Simulation summary

Q: What does rev-vdW-DF2 give for (CH3)2NNH2/Co(0001) (remark: this method missed its lab check)?
A: The adsorption energy (negative if bound) is -1.32 eV and the formation energy (against CH4(g), NH3(g) and H2(g)) is 2.08 eV.

Task: estimate the optB88-vdW//rev-vdW-DF2 result for CO2 adsorbed on Al-terminated RuAl(100) precovered with 11.2 CO per nm² (1.07 nm² cell) (remark: the same calculation in rev-vdW-DF2 missed its lab check on clean surfaces; an adsorbed state may be short-lived).
Answer: adsorption energy (negative if bound) -0.18 eV

Task: estimate the rev-vdW-DF2//r²SCAN+rVV10 result for ZrCp(NMe2)3 adsorbed on Ge(100)-(2×1), with one OH and one H on each dimer, and every OH on the same side of the row (coverage 0.78 per nm², intact) (remark: not checked against measurements; at best metastable, as a reacted form is lower in r2SCAN+rVV10).
Answer: adsorption energy (negative if bound) -0.97 eV

Q: What does ωB97M-V//r²SCAN+rVV10 give for NH2/α-cristobalite SiO2(101) with 4.9 OCH3 nm⁻² (coverage 0.61 × 10¹⁴ cm⁻², molecular state) (remark: not checked against measurements; at best metastable, as a reacted form is lower in r2SCAN+rVV10)?
A: The adsorption energy (negative if bound) is -0.31 eV.

Q: What does optB88-vdW//rev-vdW-DF2 give for Al(CH3O)I2 on the Al-terminated (110) surface of D0₂₃ ZrAl3 (remark: the same calculation in rev-vdW-DF2 missed its lab check)?
A: The adsorption energy (negative if bound) is -3.05 eV and the formation energy (against Al(s), CH4(g), H2O(g), HI(g) and H2(g)) is -4.77 eV.

Task: estimate the r²SCAN+rVV10//rev-vdW-DF2 result for SiH3N(CH3)2 on (CH3)3CN-precovered (2.4 nm⁻²) Si-terminated tetragonal MoSi2(112) (A = 1.65 nm²) (remark: the same calculation in rev-vdW-DF2 missed its lab check on clean surfaces).
Answer: adsorption energy (negative if bound) -0.39 eV

Q: What does HSE06-D3//r²SCAN+rVV10 give for W(NtBu)2(NMe2)2 adsorbed on Si(100)-(2×1), with one F on each dimer atom (coverage 0.42 per nm², intact) (remark: not checked against measurements; at best metastable, as a reacted form is lower in r2SCAN+rVV10)?
A: The adsorption energy (negative if bound) is -1.00 eV.

Task: estimate the RPBE-D3//r²SCAN+rVV10 result for MoO2Cl2 adsorbed on GaAs(110) with one OH on each top Ga and one H on each top As (coverage 0.74 × 10¹⁴ cm⁻², molecular state) (remark: not checked against measurements; the surface is metastable, as it has a lower form; at best metastable, as a reacted form is lower in r2SCAN+rVV10).
Answer: adsorption energy (negative if bound) -1.05 eV

Q: What does optB88-vdW//rev-vdW-DF2 give for Ir(hfac)(CO)2 adsorbed on Ir(211) precovered with 2.2 B per nm² (1.82 nm² cell, hfac: hexafluoroacetylacetonate) (remark: the same calculation in rev-vdW-DF2 missed its lab check on clean surfaces)?
A: The adsorption energy (negative if bound) is -3.41 eV.

Task: estimate the RPBE//rev-vdW-DF2 result for H2O adsorbed on Rh(111) precovered with 3.0 CH2CHCH2 per nm² (1.01 nm² cell) (remark: the same calculation in rev-vdW-DF2 missed its lab check on clean surfaces).
Answer: adsorption energy (negative if bound) 0.04 eV

Task: estimate the optB88-vdW//rev-vdW-DF2 result for RhF6 adsorbed on Si-terminated MnP-type RhSi(011) (axes b < a < c) precovered with 7.6 CH3 per nm² (A = 1.58 nm²) (remark: the same calculation in rev-vdW-DF2 missed its lab check on clean surfaces; the layer rearranges into a higher form than its reference, and a lower one may exist; the search may have missed a lower arrangement of the layer).
Answer: adsorption energy (negative if bound) -4.98 eV

Task: estimate the rev-vdW-DF2 result for the CF2 adsorption complex on clean Nb(110) (coverage 0.81 × 10¹⁴ cm⁻², molecular state) (remark: the same calculation in r2SCAN+rVV10 missed its lab check; at best metastable, as a reacted form is lower in r2SCAN+rVV10).
Answer: adsorption energy (negative if bound) -2.53 eV

Q: What does RPBE-D3//r²SCAN+rVV10 give for NH2 adsorbed on hydroxylated MgO(111), with 13.1 bridging OH per nm² (coverage 1.09 × 10¹⁴ cm⁻², molecular state) (remark: not checked against measurements)?
A: The adsorption energy (negative if bound) is -0.35 eV.

Q: What does r²SCAN+rVV10 give for SiH3(NMe2) adsorbed on bare ZrN(100) (coverage 0.73 × 10¹⁴ cm⁻², molecular state) (remark: this method missed its lab check)?
A: The adsorption energy (negative if bound) is -2.23 eV.

Q: What does rev-vdW-DF2 give for AlH2F adsorbed on Al-terminated Ni2Al3(10-11) (remark: this method missed its lab check)?
A: The adsorption energy (negative if bound) is -2.28 eV and the formation energy (against Al(s), HF(g) and H2(g)) is -2.72 eV.

Q: What does ωB97M-V//r²SCAN+rVV10 give for InMe3 adsorbed on bare monoclinic ZrO2(001) (coverage 0.93 × 10¹⁴ cm⁻², molecular state) (remark: not checked against measurements; the surface is metastable, as it has a lower form)?
A: The adsorption energy (negative if bound) is -1.57 eV.

Task: estimate the RPBE//rev-vdW-DF2 result for AlI3 adsorbed on Al/Co-terminated CoAl(110) precovered with 6.6 CO per nm² (0.91 nm² cell) (remark: the same calculation in rev-vdW-DF2 missed its lab check on clean surfaces).
Answer: adsorption energy (negative if bound) 0.21 eV

Task: estimate the ωB97M-V//r²SCAN+rVV10 result for CO adsorbed on bare α-Al2O3(1-102) (coverage 0.82 per nm², intact).
Answer: adsorption energy (negative if bound) -0.62 eV

Task: estimate the RPBE-D3//r²SCAN+rVV10 result for H2O2 on an a-HfO2 slab with a surface density of 6.7 F per nm² (coverage 0.84 × 10¹⁴ cm⁻², molecular state) (remark: not checked against measurements; one small patch, and a learned potential made the glass; the surface is metastable, as it has a lower form; a bond of the surface opens).
Answer: adsorption energy (negative if bound) -0.87 eV

Q: What does r²SCAN+rVV10//rev-vdW-DF2 give for CH3CH2I(ads) on PhEt/Mo(110) (PhEt coverage 1.7 nm⁻²) (1.75 nm² cell, PhEt: ethylbenzene) (remark: the same calculation in rev-vdW-DF2 missed its lab check on clean surfaces; the search may have missed a lower arrangement of the layer)?
A: The adsorption energy (negative if bound) is -1.39 eV.

Task: estimate the RPBE//rev-vdW-DF2 result for Ru(dmpd)2 adsorbed on Ru(10-15) precovered with 11.8 H per nm² (1.69 nm² cell, dmpd: 2,4-dimethylpentadienyl) (remark: the same calculation in rev-vdW-DF2 missed its lab check on clean surfaces; an adsorbed state may be short-lived).
Answer: adsorption energy (negative if bound) 1.29 eV

Task: estimate the r²SCAN+rVV10 result for HCOOH on the GaN(0001) surface with 3/4 ML OH and 1/4 ML H2O on the top Ga atoms (coverage 0.95 × 10¹⁴ cm⁻², molecular state) (remark: not checked against measurements; the slab has an unscreened polarization field; the surface is metastable, as it has a lower form).
Answer: adsorption energy (negative if bound) -0.83 eV

Task: estimate the optB88-vdW//rev-vdW-DF2 result for MoO2Cl2 adsorbed on a silicon-terminated Mo3Si(110) slab precovered with 16.3 oxygen atoms per nm² (A = 1.35 nm²) (remark: the same calculation in rev-vdW-DF2 missed its lab check on clean surfaces; the surface itself rearranges; the layer rearranges into a higher form than its reference, and a lower one may exist; an adsorbed state may be short-lived; it may split as it lands; the layer has a lower arrangement that the search missed; the search may have missed a lower arrangement of the layer; may include a further rebuilding of the surface).
Answer: adsorption energy (negative if bound) -3.36 eV

Q: What does HSE06-D3//r²SCAN+rVV10 give for PhNH2 on bare GaP(110) (coverage 0.80 × 10¹⁴ cm⁻², molecular state) (remark: the same calculation in r2SCAN+rVV10 missed its lab check)?
A: The adsorption energy (negative if bound) is -1.54 eV.

Q: What does rev-vdW-DF2 give for W(NtBu)2(NMe2)2 adsorbed on bare Pt(111) (coverage 0.60 × 10¹⁴ cm⁻², molecular state) (remark: the same calculation in r2SCAN+rVV10 missed its lab check)?
A: The adsorption energy (negative if bound) is -3.18 eV.

Q: What does rev-vdW-DF2 give for Si2Cl6 adsorbed on a silicon-terminated NbSi2(10-12) slab precovered with 13.7 fluorine atoms per nm² (A = 1.53 nm²) (remark: this method missed its lab check on clean surfaces; the surface itself rearranges; may include a further rebuilding of the surface)?
A: The adsorption energy (negative if bound) is -0.53 eV and the change in adsorption energy from the clean surface (positive if weaker) is 0.00 eV.

Q: What does RPBE//rev-vdW-DF2 give for TiCl4* on Al-terminated Al3Ti(110) precovered by CH3* at 7.1 nm⁻² (A = 1.4 nm²) (remark: the same calculation in rev-vdW-DF2 missed its lab check on clean surfaces; the layer has a lower arrangement that the search missed; the layer is metastable)?
A: The adsorption energy (negative if bound) is 0.15 eV.

Task: estimate the vdW-DF2 result for aniline adsorbed on bare tetragonal W2N(001), of the β-Mo2N type (coverage 0.68 × 10¹⁴ cm⁻², molecular state) (remark: the same calculation in r2SCAN+rVV10 missed its lab check; the surface is metastable, as it has a lower form).
Answer: adsorption energy (negative if bound) -1.74 eV

Task: estimate the r²SCAN+rVV10//rev-vdW-DF2 result for I* on Cl-precovered, Al/Ir-terminated IrAl(110) (7.8 Cl/nm²) (A = 1.02 nm²) (remark: the same calculation in rev-vdW-DF2 missed its lab check on clean surfaces; the layer rearranges into a higher form than its reference, and a lower one may exist).
Answer: adsorption energy (negative if bound) -1.50 eV and change in adsorption energy from the clean surface (positive if weaker) 1.58 eV

Task: estimate the r²SCAN+rVV10 result for pyridine adsorbed on bare tetragonal SrTiO3(001), SrO-ended (coverage 0.83 × 10¹⁴ cm⁻², molecular state) (remark: the real surface's reconstruction is left out).
Answer: adsorption energy (negative if bound) -0.74 eV

Task: estimate the optB88-vdW//rev-vdW-DF2 result for WOF4 on CH3-precovered (4.8 nm⁻²) Si-terminated tetragonal WSi2(112) (A = 1.24 nm²) (remark: the same calculation in rev-vdW-DF2 missed its lab check on clean surfaces).
Answer: adsorption energy (negative if bound) -0.50 eV

Task: estimate the rev-vdW-DF2 result for SiH3N(CH3)2 adsorbed on Si-terminated PtSi(011) (axes b < a < c) precovered with 3.8 PF3 per nm² (A = 1.58 nm²) (remark: this method missed its lab check on clean surfaces; the layer rearranges into a lower form than its reference).
Answer: adsorption energy (negative if bound) -1.37 eV and change in adsorption energy from the clean surface (positive if weaker) 0.02 eV